Task: estimate the optB88-vdW result for rhombohedral ordered Sn₀.₄Si₀.₄Ge₀.₂ in R3m (remark: doubtful: it includes the strain energy of another functional's geometry).
Answer: ΔH_mix relative to Sn₂Si₃ (R3m) and Sn₂Ge₃ (R3m) 12.78 meV per atom